crystal  space group  case  method  remark  result
orthorhombic BaSrSi  #62  -  r²SCAN+D3(BJ)  -  theoretical gap between filled and empty levels 0.130 eV
tetragonal iron trigallide (FeGa₃)  #136  Cu atom occupying a Ga lattice site (CuGa) (3-fold site), substituted fraction x = 1/24  N12  doubtful: the moment doesn't fit the electron count, so bands are partly filled on this k-mesh  theoretical gap between filled and empty levels 0.000 eV
monoclinic Ag₂CdSnS₃Se  #8  -  PBEsol+D3  -  theoretical gap between filled and empty levels 0.162 eV
monoclinic V₂Pt₂S₃Se₅  #8  P atom occupying a S lattice site (P(S)) (site 2 of 3), substituted fraction x = 1/6  r²SCAN+D3(BJ)  -  theoretical gap between filled and empty levels 0.000 eV
monoclinic Cd₃Hg₂ZnSe₆  #6  As atom occupying a Se lattice site (AsSe) (site 5 of 6), substituted fraction x = 1/12  N12  -  theoretical gap between filled and empty levels 0.000 eV
wolframite-type scandium orthoniobate  -  Mo atom occupying a Sc lattice site (MoSc), substituted fraction x = 1/4  r²SCAN+rVV10  -  theoretical gap between filled and empty levels 1.131 eV
wolframite-type scandium orthotantalate  #13  Au atom occupying a Sc lattice site (AuSc), substituted fraction x = 1/4  DD-r²SCANH  -  theoretical gap between filled and empty levels 2.566 eV; net spin moment of the cell 2 μB; largest spin moment on one atom 1.035 μB
In3Ga2P2Sb3  Cm  -  HISS  -  theoretical gap between filled and empty levels 0.041 eV
kesterite copper zinc tin sulfide  -  Cr atom occupying a Zn lattice site (CrZn), substituted fraction x = 1/4  GGA-PBEsol  -  theoretical gap between filled and empty levels 0.000 eV
monoclinic BaScAuSe₃  #11  neutral antisite Au on the Se sublattice (AuSe) (next to 3 Au, 2 Ba and 1 Sc), supercell of 24 atoms  r²SCAN+SOC  -  theoretical gap between filled and empty levels 0.000 eV
orthorhombic silicon(IV) selenide  #72  W atom occupying a Si lattice site (WSi), substituted fraction x = 1/16  HISS  -  theoretical gap between filled and empty levels 1.861 eV
monoclinic Ga₄AsSb₃  #8  neutral Sb interstitial (Sbᵢ), supercell of 32 atoms  HSE  -  theoretical gap between filled and empty levels 0.000 eV